Computed values

Q: What does r2SCAN meta-GGA give for interstitial N in NbSi2 (space group P6222)?
A: The relaxation volume in a 243-site supercell is 10.0 Å^3, the minimum interatomic distance between the defect atom and Si is 1.73 Å and the Q_Bader(N), defect atom is -2.21 e.

Task: estimate the HSE06 hybrid DFT result for interstitial W in diamond cubic Si (space group Fd-3m) (in its lowest form at each charge).
Answer: defect relaxation volume in charge state +1 at E_F = E_VBM 4.7 Å^3, V_rel (q = +1, E_F = CBM) 1.9 Å^3, change in formation energy per unit tensile biaxial strain in the (001) plane for charge state +1 with the Fermi level at the valence band maximum -36 meV/%, rate of change of the formation energy with uniaxial-stress tensile strain along [110], q = +1, Fermi energy at the valence band edge, lowest value over orientations -19 meV/% and formation energy change per unit tensile strain under [110] uniaxial stress, highest value over orientations, q = +1, E_F at the valence band maximum -15 meV/%

Task: estimate the DD-r2SCAN result for a defect pair of a substitutional F impurity at the O site and a substitutional C impurity at the O site in monoclinic hafnium(IV) oxide (energetically preferred configuration in each charge state) (remark: the pair may not be bound; not checked against measurements).
Answer: defect relaxation volume in charge state +4 at E_F = E_VBM -1.6 Å^3 and V_rel (q = +4, E_F = CBM) 3.4 Å^3

Task: estimate the DFT (PBEsol) result for a defect pair of a Mg monovacancy and a substitutional Sn impurity at the Mg site in rock-salt magnesium monoxide (at the energy minimum of the migration path) (remark: not checked against measurements).
Answer: relaxation volume in charge state 0 6.3 Å^3